Calculated properties

P diffusion along the Σ5(210)[001] STGB in fcc Rh was studied in DFT-PBEsol (remark: the same calculation in r2SCAN missed its lab check), where its segregation energy from the Rh lattice interior, most stable bulk site as reference (negative = stable segregation) equals -1.89 eV.